Computed values

Crystal & Functional & Remark & Result \\
\hline
interstitial H in amorphous In-Ga-Zn oxide (In:Ga:Zn = 2:3:1) & HISS & a learned potential made the glass; not checked against measurements & standard deviation over sites of the lowest single-hop barrier (charge +1, the proton moves to another O) 0.32 eV \\
H interstitial defect in amorphous InGaZnO₄, cooling rate = 3 K/ps & DD-PBE0 & a learned potential made the glass; not checked against measurements & standard deviation over sites of the lowest single-hop barrier (charge +1, the proton moves to another O) 0.22 eV \\
an O vacancy holding two H in amorphous Ga-Zn oxide (Ga:Zn = 2:1) & HISS & a learned potential made the glass; not checked against measurements & standard deviation over sites of the lowest single-hop barrier (charge 0, H moves among the metals) 0.43 eV; standard deviation over sites of the lowest single-hop barrier (charge 0, from two H on metals to H2) 0.35 eV; standard deviation over sites of the lowest single-hop barrier (charge 0, from two H on metals to one H on metal and a hydroxyl) 0.42 eV \\
V_O defect in amorphous In-Zn oxide, In/Zn = 1/1 & HISS & a learned potential made the glass; not checked against measurements; only 8 of 28 sites gave a value; in r2SCAN it would probably ionise first at most sites; a larger cell would probably lower r2SCAN's barrier at most sites & standard deviation over sites of the lowest single-hop barrier (charge 0, the vacancy moves) 0.55 eV \\
oxygen vacancy (V_O) in amorphous indium gallium zinc oxide with In:Ga:Zn = 3:1:1 & DFT (r2SCAN) & a learned potential made the glass; not checked against measurements & standard deviation over sites of the lowest single-hop barrier (charge +2, the vacancy moves) 0.29 eV \\
doubly H-occupied O vacancy in amorphous indium zinc oxide (In/Zn = 5/1) & hybrid DFT (HSE06) & a learned potential made the glass; not checked against measurements; a larger cell would probably lower r2SCAN's barrier at some sites & standard deviation over sites of the lowest single-hop barrier (charge 0, from two H on metals to one H on metal and a hydroxyl) 0.22 eV \\
hydrogen interstitial (H_i) in a-In-Ga-Zn-O with In:Ga:Zn = 2:1:1 & HISS & a learned potential made the glass; not checked against measurements; only 8 of 32 sites gave a value; in r2SCAN it would probably ionise first at some sites; a larger cell would probably lower r2SCAN's barrier at most sites & standard deviation over sites of the lowest single-hop barrier (charge -1, from H on metal to a hydroxyl) 0.36 eV \\
O vacancy filled by one H in amorphous In-Ga-Zn oxide, In:Ga:Zn atomic ratio 1:4:1 & HISS & a learned potential made the glass; not checked against measurements & standard deviation over sites of the lowest single-hop barrier (charge +1, from H on metal to a hydroxyl) 0.19 eV; standard deviation over sites of the lowest single-hop barrier (charge +1, H moves among the metals) 0.83 eV \\
two H at a single O vacancy site in In₂O₃ in the amorphous phase & HISS & a learned potential made the glass; not checked against measurements; in r2SCAN it would probably ionise first at some sites & standard deviation over sites of the lowest single-hop barrier (charge 0, from two H on metals to one H on metal and a hydroxyl) 0.20 eV; standard deviation over sites of the lowest single-hop barrier (charge 0, H moves among the metals) 0.48 eV \\
two H trapped at one O vacancy in amorphous In–Ga–Zn–O with an In:Ga:Zn cation ratio of 2:1:3 & hybrid DFT (HSE06) & a learned potential made the glass; not checked against measurements; a larger cell would probably lower r2SCAN's barrier at some sites & standard deviation over sites of the lowest single-hop barrier (charge 0, from two H on metals to one H on metal and a hydroxyl) 0.36 eV \\
V_O defect in amorphous In-Zn oxide, In/Zn = 1/2 & HISS & a learned potential made the glass; not checked against measurements; only 12 of 28 sites gave a value; in r2SCAN it would probably ionise first at most sites; a larger cell would probably lower r2SCAN's barrier at most sites & standard deviation over sites of the lowest single-hop barrier (charge 0, the vacancy moves) 0.86 eV \\
an O vacancy holding two H in amorphous In-Ga-Zn oxide (In:Ga:Zn = 5:1:3) & DD-PBE0 & a learned potential made the glass; not checked against measurements; a larger cell would probably lower r2SCAN's barrier at most sites & standard deviation over sites of the lowest single-hop barrier (charge 0, from two H on metals to one H on metal and a hydroxyl) 0.39 eV; standard deviation over sites of the lowest single-hop barrier (charge 0, from two H on metals to H2) 0.25 eV \\
V_O defect in amorphous In-Ga oxide, In/Ga = 1/5 & hybrid DFT (HSE06) & a learned potential made the glass; not checked against measurements & standard deviation over sites of the lowest single-hop barrier (charge +2, the vacancy moves) 0.43 eV \\
interstitial H in amorphous Ga-Zn oxide (Ga:Zn = 1:5) & DD-PBE0 & a learned potential made the glass; not checked against measurements & standard deviation over sites of the lowest single-hop barrier (charge +1, the proton moves to another O) 0.28 eV; standard deviation over sites of the lowest single-hop barrier (charge -1, H moves among the metals) 0.34 eV \\
an O vacancy holding one H in amorphous In-Ga-Zn oxide (In:Ga:Zn = 5:1:6) & HISS & a learned potential made the glass; not checked against measurements; in r2SCAN it would probably ionise first at some sites & standard deviation over sites of the lowest single-hop barrier (charge +1, from H on metal to a hydroxyl) 0.38 eV; standard deviation over sites of the lowest single-hop barrier (charge +1, H moves among the metals) 0.44 eV \\
interstitial H in amorphous In-Ga oxide (In:Ga = 1:2) & HSE06 (relaxed in HSE06) & a learned potential made the glass; not checked against measurements; in r2SCAN it would probably ionise first at some sites & standard deviation over sites of the lowest single-hop barrier (charge -1, H moves among the metals) 0.36 eV \\
hydrogen interstitial (H_i) in a-In-Ga-Zn-O with In:Ga:Zn = 3:1:2 & DD-PBE0 & a learned potential made the glass; not checked against measurements; only 8 of 28 sites gave a value; in r2SCAN it would probably ionise first at some sites; a larger cell would probably lower r2SCAN's barrier at most sites & standard deviation over sites of the lowest single-hop barrier (charge -1, from H on metal to a hydroxyl) 0.45 eV \\
doubly H-occupied O vacancy in amorphous indium zinc oxide (In/Zn = 1/3) & HSE06 (relaxed in HSE06) & a learned potential made the glass; not checked against measurements; in r2SCAN it would probably ionise first at some sites; a larger cell would probably lower r2SCAN's barrier at some sites & standard deviation over sites of the lowest single-hop barrier (charge 0, from two H on metals to one H on metal and a hydroxyl) 0.32 eV \\
interstitial H in amorphous In-Ga-Zn oxide (In:Ga:Zn = 3:2:1) & HSE06 (relaxed in HSE06) & a learned potential made the glass; not checked against measurements; in r2SCAN it would probably ionise first at some sites & standard deviation over sites of the lowest single-hop barrier (charge -1, H moves among the metals) 0.39 eV \\
hydrogen interstitial (H_i) in amorphous In-Zn oxide with In:Zn = 1:5 & HSE06 (relaxed in HSE06) & a learned potential made the glass; not checked against measurements & standard deviation over sites of the lowest single-hop barrier (charge +1, the proton moves to another O) 0.22 eV \\
hydrogen interstitial (H_i) in amorphous In-Ga oxide with In:Ga = 1:1 & hybrid DFT (HSE06) & a learned potential made the glass; not checked against measurements & standard deviation over sites of the lowest single-hop barrier (charge +1, the proton moves to another O) 0.29 eV \\
H at an interstitial site in a-Ga₂O₃ & DD-PBE0 & a learned potential made the glass; not checked against measurements & standard deviation over sites of the lowest single-hop barrier (charge +1, the proton moves to another O) 0.20 eV; standard deviation over sites of the lowest single-hop barrier (charge -1, from H on metal to a hydroxyl) 0.43 eV \\
hydrogen interstitial (H_i) in a-In-Ga-Zn-O with In:Ga:Zn = 2:1:2 & HISS & a learned potential made the glass; not checked against measurements; in r2SCAN it would probably ionise first at some sites & standard deviation over sites of the lowest single-hop barrier (charge -1, H moves among the metals) 0.33 eV \\
O vacancy filled by one H in amorphous In-Ga-Zn oxide, In:Ga:Zn atomic ratio 1:1:2 & hybrid DFT (HSE06) & a learned potential made the glass; not checked against measurements & standard deviation over sites of the lowest single-hop barrier (charge +1, from H on metal to a hydroxyl) 0.32 eV; standard deviation over sites of the lowest single-hop barrier (charge +1, H moves among the metals) 0.74 eV \\